Calculated properties

Calculations on iridium on a lattice site (IrC) in C (Fd$\bar{3}$m) (charge 0, spin 1/2, about C3v symmetry, nucleus: C with 3 C at 1.49 to 1.52 Å and 1 Ir at 1.84 Å, 1.84 Å from the atom with the most spin, mean of 3 alike) with HSE06 hybrid DFT yield an isotropic ¹³C hyperfine coupling a of -1.06 MHz, an axial ¹³C hyperfine coupling b (A∥ = a + 2b) of 3.17 MHz, a net spin on the atom (in its Voronoi cell) of 0.036 electrons and a net p spin on the atom (in its PAW sphere) of 0.011 electrons. Calculations on As on Zn's site in Zn4SeS3 (P-43m) (an ordered alloy) with r2SCAN with HSE06 band edges (remark: a charge may not be stable) yield a highest stable charge of 2 e. With rev-vdW-DF2 with HSE06 band edges, we obtain for an interstitial manganese atom (Mn$_\text{i}$) in ordered Sc$_{0.125}$Al$_{0.875}$N (Cm) (ordered alloy, elemental reference states for all atomic chemical potentials) (remark: a lower state may be missing; not checked against measurements) a formation energy with Fermi level in mid gap of 4.49 eV and a most stable charge with Fermi level in mid gap of 2 e. Calculations on O interstitial in the interfacial region of amorphous Al$_2$O$_3$ on the ($\bar{2}$01) surface of β-Ga$_2$O$_3$ (0.7 Å into the β-Ga2O3 from interface 1, bonded to 3 Ga at charge +1, bonded to 3 Ga at charge -2) with HSE06 hybrid DFT (remark: one site in one model; its depth differs with its charge) yield a net spin moment (charge state -1) of 1 μB, a length of the O atom's shortest bond, to Ga (charge state -1) of 1.982 Å, an intrinsic atomic orbital (IAO) charge of the O atom (charge state -1) of -0.54 e and a largest Hirshfeld spin of one atom, on O (charge state -1) of 0.65 μB.